Relaxed structures from a DFT study of the aqueous cleavage of the Si-Si bond of Si(SiH3)F2-SiH3 (a cluster model of silicon) by water; 1 further explicit water

They can include metastable forms and fragments. Learned potentials proposed many of the starting structures.

The reactants' complex (2 F, 10 H, 2 O and 3 Si atoms, singlet), relaxed in B3LYP-D4 in a continuum of water:
17
pbc="F F F"
F 0 -1.974 0.549
Si -1.079 -0.97 -0.154
F -2.137 -2.079 -0.761
Si -2.29 0.224 1.469
Si -0.134 0.07 -2.038
O 0.65 0.719 0.928
O 3.138 -0.294 0.382
H -2.179 1.679 1.199
H -3.727 -0.157 1.427
H -1.757 -0.074 2.822
H -0.74 -0.466 -3.287
H 1.33 -0.177 -2.073
H -0.387 1.531 -1.975
H 0.642 1.664 0.715
H 1.576 0.417 0.753
H 3.197 -0.372 -0.584
H 3.896 0.259 0.629

The products' complex (2 F, 10 H, 2 O and 3 Si atoms, singlet), relaxed in B3LYP-D4 in a continuum of water:
17
pbc="F F F"
F 0.315 -0.089 2.313
Si 1.23 0.468 1.099
F 2.726 0.333 1.709
Si 0.757 2.703 0.628
Si -2.142 -0.205 -1.183
O 1.072 -0.481 -0.187
O 0.608 -3.063 -0.057
H 1.046 3.523 1.83
H 1.61 3.141 -0.503
H -0.674 2.824 0.262
H -3.562 -0.064 -1.596
H -2.025 0.114 0.26
H -1.702 -1.6 -1.427
H -1.311 0.734 -1.973
H 0.922 -1.474 -0.142
H -0.18 -3.256 -0.59
H 1.311 -3.609 -0.445
